DFT results

Q: What does PET-OMat-S (machine-learned potential) give for TeSe$_3$ [R-3c]?
A: The volume is 25.2 Å³/atom.